formula, symmetry, system, method, result, experiment
RbCaH3, Pm-3m, +1.6% biaxial strain in the (001) plane, evGW@r2SCAN, calculated minimum direct energy gap 7.403 eV, -
Hf1 O7 Sr3 Ti1, I4mm, -, HSE06, calculated minimum direct energy gap 3.650 eV, -
Ag1 Bi1 Sb2 Se6, -, isolated sheet, HSE06@PBE, calculated minimum direct energy gap 1.189 eV, -
Bi2 Se4 Sr3 Te2, R-3m, cell parameters taken from Sr3Bi2S4Te2, DD-RSH-CAM+SOC, calculated minimum direct energy gap 0.331 eV, -
At2 Cd1, I-42d, -, optB86b-vdW, calculated minimum direct energy gap 1.618 eV, -
Be2 Cd3 S1 Se4, I-4m2, -, r²SCAN, calculated minimum direct energy gap 1.498 eV, -
C4H3P3, Pc, -, HSE06+D3, calculated minimum direct energy gap 2.850 eV, -
wurtzite-stannite Ag2HgSnSe4, -, "uniaxially strained by +3% along [010], zero transverse strain", HSE06, calculated minimum direct energy gap 0.441 eV, -
ordered AgInSe1.25S0.75, P1, +1% biaxial strain parallel to (001), HSE06, calculated minimum direct energy gap 1.325 eV; strain energy E_s 1.156 meV per atom; mean biaxial stress (tension positive) 0.710 GPa, -
C2H6Zn, P21/c, -, LDA, calculated minimum direct energy gap 4.114 eV, -
GaSe2, P1, -, PBEsol, calculated minimum direct energy gap 0.718 eV, -
wurtzite zinc oxide, P6_3mc, "biaxially strained by +2.4% in the (10-10) plane, cell otherwise fixed", rSCAN, calculated minimum direct energy gap 1.103 eV, unstrained ZnO (P63mc): band gap = 3.3 eV (298 K)
potassium trisulfide, Cmc2_1, +0.8% axial strain in the [100] direction, GW (G0W0@r2SCAN), calculated minimum direct energy gap 3.279 eV, -
Bi1 Nb1 O6 Pb2, C2/m, -, r²SCAN, calculated minimum direct energy gap 2.134 eV, -
Ag1 Al2 Li1 Se8 Sn2, Imm2, -, PBE0, calculated minimum direct energy gap 1.611 eV, -
Cu2 S4 Ti1 Zn1, I-4, -, AM05, calculated minimum direct energy gap 1.067 eV, -
Li3 Nb1 Se1 Te3, R3m, -, HSE06, calculated minimum direct energy gap 2.716 eV; reciprocal of the direction-averaged inverse hole effective mass 1.065 m₀, -
Cu2 Mg1 S4 Si1, Pmn2_1, "biaxially strained by +1% in the (001) plane, cell otherwise fixed", r2SCAN0, calculated minimum direct energy gap 3.987 eV, "unstrained Cu2 Mg1 S4 Si1 (orthorhombic, Pmn21): band gap = 3.2 eV"
ordered Ba0.25Ca0.75MgPH, I4mm, -, HSE06, calculated minimum direct energy gap 1.881 eV, -
Hf2 O8 Si1 Ti1, P2/m, under 3 GPa, PBEsol, calculated minimum direct energy gap 2.247 eV, -
C6H6N4O2, P-1, -, rVV10, calculated minimum direct energy gap 2.418 eV, -
sodium hexafluorostannate, P-31m, -, HSE06, calculated minimum direct energy gap 7.714 eV, -
C2HCl5, Pnma, -, SCAN0, calculated minimum direct energy gap 7.177 eV, -
Hg5 Se5 Te1 Zn1, P3, +3% biaxial strain parallel to (0001), r2SCAN50, calculated minimum direct energy gap 2.380 eV, -